Simulation summary

* H-covered Si(001)-2×1, band of the twist of SiH2 bonded to two Si (one mode per cell) at the reacting site before the step H* + H* → H2(g) (with both atoms from the first of two neighbouring top atoms that aren't dimerised (SiH-H and GeH-H); each site atom also has an outer H), 2.4 nm² cell: r²SCAN+rVV10 (remark: not checked against measurements; this method's intensities are noisy on Si and Ge, and weak ones by twofold or more) IR band intensity per simulation cell (electric field along the surface normal) 0.4 km/mol
* hydroxylated α-cristobalite SiO2(101) (single silanols, 4.9 OH/nm²), band of the Hf-N stretch of N bonded to two C and Hf (mixed with the torsion of CH3 bonded to C; the 3rd highest in wavenumber of 3 such; 2 modes per cell) at the reacting site after the step O-H* + Hf(NEtMe)4 → O-Hf(NEtMe)3* + HNEtMe, 1.6 nm² supercell: rev-vdW-DF2 (remark: not checked against measurements; the product may have lower forms; less sure, as it couples to atoms that were held) IR band intensity per simulation cell (electric field along the surface normal) 2.8 km/mol